[DFT-PBE] NbW3S7Se (No. 156): density of states N(E) averaged over approximately EF ± 0.4 eV = 0.190 states/eV per atom
[r²SCAN+D4] Ga3B3N5As (P3m1), -2.4% biaxial strain in the (0001) plane, other dimensions held (remark: doubtful): density of states N(E) averaged over approximately EF ± 0.4 eV = 0.109 states/eV per atom
[DFT-PBEsol] MnTi2O4 (Fd-3m): density of states N(E) averaged over approximately EF ± 0.4 eV = 0.538 states/eV per atom, spin polarization around the Fermi energy = -32.84 %, highest spin magnetic moment among all atomic sites = 3.998 μB
[rev-vdW-DF2] NbMo3S7Se (No. 6), biaxially strained by +3% in the (001) plane: density of states N(E) averaged over approximately EF ± 0.4 eV = 0.299 states/eV per atom, energy difference ΔE with respect to the unstrained lattice = 23.88 meV/atom, average of the two in-plane principal stresses (tension taken as positive) = 6.863 GPa
[DFT-r2SCAN] ZrAl5C6 (C2/m), +1.5% shear strain between [010] and [001]: density of states N(E) averaged over approximately EF ± 0.4 eV = 0.501 states/eV per atom, energy difference ΔE with respect to the unstrained lattice = 0.453 meV/atom, τ_shear = 0.925 GPa
[DFT-PBE] W2MoReSe8 (P3m1), at 4 GPa: density of states N(E) averaged over approximately EF ± 0.4 eV = 0.245 states/eV per atom, highest spin magnetic moment among all atomic sites = 0.000 μB
[DFT-PBE] Ca6CoPdTi2O12 (No. 155) (remark: doubtful: a missing or small moment may come from starting with too little spin, or none): density of states N(E) averaged over approximately EF ± 0.4 eV = 0.372 states/eV per atom, spin polarization around the Fermi energy = -32.69 %, highest spin magnetic moment among all atomic sites = 2.584 μB
[DFT-PBE] Ca3HgCu2O6 (No. 10): density of states N(E) averaged over approximately EF ± 0.4 eV = 0.144 states/eV per atom
[DFT-r2SCAN] MoAl5 (R-3c): density of states N(E) averaged over approximately EF ± 0.4 eV = 0.236 states/eV per atom
[DFT-PBEsol] Ti3W3Ru7 (No. 160), biaxially strained by -2.4% in the (0001) plane: density of states N(E) averaged over approximately EF ± 0.4 eV = 1.155 states/eV per atom, energy difference ΔE with respect to the unstrained lattice = 26.48 meV/atom, average of the two in-plane principal stresses (tension taken as positive) = -12.38 GPa
[DFT (LDA)] TaWMo2S8 (No. 156) (remark: doubtful): density of states N(E) averaged over approximately EF ± 0.4 eV = 0.175 states/eV per atom
[rev-vdW-DF2] PbSiCSn (No. 156), P = 3 GPa: density of states N(E) averaged over approximately EF ± 0.4 eV = 0.341 states/eV per atom
[DFT-PBEsol] ZrN (No. 194), initial space group P63mc: density of states N(E) averaged over approximately EF ± 0.4 eV = 0.350 states/eV per atom, relative energy E_rel vs. the NiAs-type polymorph = 0.450 meV/atom
[r²SCAN+SOC] Hf2NbTi5Si8 (No. 25), biaxially strained by +2.4% in the (010) plane: density of states N(E) averaged over approximately EF ± 0.4 eV = 0.516 states/eV per atom
[DFT (LDA)] CoGa3 (No. 136) (remark: doubtful: the average over energy may be far from the value at the Fermi level itself, and can even change the other way): density of states N(E) averaged over approximately EF ± 0.4 eV = 0.344 states/eV per atom
[rSCAN] IrRu (No. 166): density of states N(E) averaged over approximately EF ± 0.4 eV = 0.879 states/eV per atom
[WC] Fe3Mn6GeSi2 (No. 164), biaxially strained by -1.5% in the (0001) plane: density of states N(E) averaged over approximately EF ± 0.4 eV = 0.911 states/eV per atom, spin polarization around the Fermi energy = 17.59 %, highest spin magnetic moment among all atomic sites = 2.051 μB
[optB88-vdW] MoReS3Se (Pmm2), -1.6% biaxial strain in the (010) plane: density of states N(E) averaged over approximately EF ± 0.4 eV = 0.406 states/eV per atom
[DFT-PBE] Ba3Ti3O8 (C2/m): density of states N(E) averaged over approximately EF ± 0.4 eV = 0.307 states/eV per atom, spin polarization around the Fermi energy = 44.18 %, highest spin magnetic moment among all atomic sites = 0.486 μB
[DFT-PBEsol] Sn3C5Si4 (No. 156): density of states N(E) averaged over approximately EF ± 0.4 eV = 0.286 states/eV per atom
[DFT-PBEsol] ordered Hf0.5Zr0.5Mo2N3 (No. 149): density of states N(E) averaged over approximately EF ± 0.4 eV = 0.312 states/eV per atom, polycrystalline shear modulus in the Voigt-Reuss-Hill approximation = 214.9 GPa, E_Hill = 530.3 GPa, elastic tensor component C11 = 530.5 GPa, elastic tensor component C12 = 201.5 GPa, elastic tensor component C13 = 199.4 GPa
[DFT-PBEsol] ordered Zr0.25Ti0.75N (No. 123): density of states N(E) averaged over approximately EF ± 0.4 eV = 0.411 states/eV per atom
[DFT-PBEsol] KMo2O4 (No. 227) (remark: not the ground state; doubtful): density of states N(E) averaged over approximately EF ± 0.4 eV = 0.782 states/eV per atom, spin polarization around the Fermi energy = 61.45 %, highest spin magnetic moment among all atomic sites = 1.698 μB
[DFT-r2SCAN] AuAg9In2 (No. 65), P = 3 GPa: density of states N(E) averaged over approximately EF ± 0.4 eV = 0.273 states/eV per atom